{"formula": "ZrO2 in the tetragonal P42/nmc phase", "case": "-1% biaxial strain relative to the polar phase's (111) plane, lowest-energy orientation for this phase", "xc": "DFT (LDA)", "remark": "the same calculation in r2SCAN+rVV10 missed its lab check", "mean static permittivity (at fixed strain)": 40.0, "static permittivity normal to the film (at fixed strain, with its fourfold axis at about 55° to the film's normal)": 45.7, "lowest principal static permittivity (at fixed strain)": 20.1, "middle principal static permittivity (at fixed strain)": 41.7, "highest principal static permittivity (at fixed strain)": 58.1}
{"formula": "gas-phase reaction cyclo[C(CH(CH3)2)CH2CH2C(CH3)CHCH] → cyclo[C(CH(CH3)2)CHCH2C(CH3)CHCH] + H", "xc": "a collision-limit estimate on CCSD(T)//PBE0-D3(BJ) with Lindemann falloff", "remark": "not checked against measurements", "log10 of an upper bound on the rate constant in s⁻¹ (300 °C, in 100 Pa of N2)": -12.4}
{"formula": "amorphous InGaZnO4 with a low mass density of 5.24 g cm⁻³", "case": "Zn atom (bonded to 4 O; 3.66 Å from the defect) at an O vacancy holding one H (charge +1; as H on metal; the missing O was bonded to 1 In, 1 Ga and 1 Zn; nearest metals Zn at 1.9 Å, In at 2.2 Å, Zn at 2.7 Å, Ga at 2.9 Å and In at 3.2 Å)", "xc": "HSE06 on r2SCAN geometries", "remark": "such values missed their lab check; a learned potential made the glass", "quadrupole coupling C_Q of ⁶⁷Zn [MHz]": -27.6}
{"formula": "initially bare AlN(10-10), after adsorbing 4.3 HF per nm²", "case": "reaction HF(g) → HF(surface, split or whole), 0.93 nm² cell", "xc": "r2SCAN+rVV10", "remark": "not checked against measurements", "mean reaction energy (from zero up to this coverage) [eV]": -3.81, "mean reaction energy (from 3.2 per nm² up to this coverage) [eV]": -3.94}
{"formula": "o-HfO2", "sg": "Pca21", "case": "aluminum-on-hafnium substitution, charge +1, spin 1, about C1 symmetry, nucleus: O with 3 Hf at 2.00 to 2.22 Å, 2.67 Å from the atom with the most spin", "xc": "r2SCAN on HSE06 geometries", "remark": "a lower, rearranged state exists; the electron may be partly the host's own", "quadrupole coupling eQVzz/h of ¹⁷O [MHz]": 1.67, "net spin on the atom (in its Voronoi cell) [electrons]": 0.064}
{"formula": "SiC", "sg": "F-43m", "case": "γ-line for a rigid shift of 1/6[11-2] on the (111) plane, glide set, 3% compressive strain normal to the slip plane, including the work done against the constant normal stress", "xc": "LDA on r2SCAN geometries", "remark": "not checked against measurements", "unstable stacking fault energy (relaxed only along the normal) [mJ/m²]": 3262, "fault energy after the whole slip (relaxed only along the normal) [mJ/m²]": 25.7}
{"formula": "aqueous cleavage of the Ga-O bond of Ga(OH)2(H2O)-OIn(OH)2(H2O) (a cluster model of an oxide of In, Ga, Zn or Sn, such as IGZO or ITO) by oxalic acid", "case": "with 3 extra explicit water molecules and 1 M etchant, route where the new group first attaches to the metal", "xc": "ωB97M-V/SMD//B3LYP-D4", "remark": "this method missed its lab check; the change with temperature is unreliable; the metal has fewer neighbors than in many solids, so may react far more easily than its film; the metal may hold too few waters; ωB97M-V's barriers on metals are below measured ones; forms with a further bridge, which can be much lower, were left out", "Gibbs energy barrier at 80 °C (largest rise from the reactants or any minimum reached first) [kJ/mol]": 42.6, "log10 of the Eyring rate per bond in s⁻¹ (80 °C, 1 mol/L of etchant)": 6.6}
{"formula": "CuMg2", "sg": "Fddd", "case": "a < b < c", "xc": "TASK", "remark": "not checked against measurements", "product ρλ of resistivity and mean free path (constant mean free path, along a) [×10⁻¹⁶ Ω m²]": 13.5, "product ρλ of resistivity and mean free path (constant mean free path, along b) [×10⁻¹⁶ Ω m²]": 15.9, "product ρλ of resistivity and mean free path (constant mean free path, along c) [×10⁻¹⁶ Ω m²]": 20.4, "product ρλ of resistivity and mean free path (constant mean free path, averaged over directions) [×10⁻¹⁶ Ω m²]": 16.1}
{"formula": "clean Rh(111) surface", "case": "C atom (bonded to 2 C and N, and to Rh of the surface) of intact adsorbed aniline, adsorbed at a surface density of 1.01 × 10¹⁴ per cm²", "xc": "r2SCAN ΔSCF on r2SCAN+rVV10 geometries", "remark": "its lab check passed, but had no case like this", "core-level C 1s binding energy (from the Fermi level, calibrated to one measured line) [eV]": 285.71}
{"formula": "V_O near the a-Al2O3/a-SiO2 interface", "case": "within non-crystalline Al2O3, 1.2 Å from interface no. 1", "xc": "TASK", "remark": "one site in one model; a nearby site is lower; a lower state of another sort isn't counted; includes a wider rearrangement of the stack; a lower structure may be missing; the same calculation in HSE06 missed its lab check", "transition level above valence band of amorphous Al2O3 (+2/0) [eV]": 3.52}
{"formula": "diamond-cubic Ge", "case": "defect pair of a substitutional nitrogen dopant and a hydrogen interstitial, ground-state configuration in each charge state", "xc": "DFT-HSE06", "remark": "unreliable, as a carrier is only weakly bound", "lowest principal value of the elastic dipole (positive if it expands the crystal) (charge -1, Fermi level at the valence band top) [eV]": -6.3, "middle principal value of the elastic dipole (positive if it expands the crystal) (charge -1, Fermi level at the valence band top) [eV]": -6.3, "highest principal value of the elastic dipole (positive if it expands the crystal) (charge -1, Fermi level at the valence band top) [eV]": 5.1}
{"formula": "amorphous phase of Si4O5N2", "case": "reaction Si-O + NH3 → Si-NH2 + H-O of one molecule with one Si-O bond, one bond chosen as representative, 1.61 Å long, coordination 3 O + 1 N at the attacked Si and 2 Si at the leaving O, angle at that O 149°", "xc": "r2SCAN on r2SCAN+rVV10 geometries", "remark": "not checked against measurements; a learned potential made the glass", "energy of the molecule beside the bond before it reacts (relative to the free gas and the empty glass) [eV]": 0.54}